Computed values

PBEsol gives LiFe2Rh3O8 (P4332) (temperature: 300, grain: 50) a four-phonon scattering fraction for heat-carrying phonons at 300 K (BTE, PBEsol) of 5.2 % and a PBEsol BTE phonon MFP at 50% thermal conductivity accumulation at 300 K of 194.4 nm.
PBEsol predicts that HgCd3Se4 (P-43m) (temperature: 300) has a four-phonon scattering fraction for heat-carrying phonons at 300 K (BTE, PBEsol) of 43.5 % and a PBEsol BTE phonon MFP at 50% thermal conductivity accumulation at 300 K of 31.6 nm.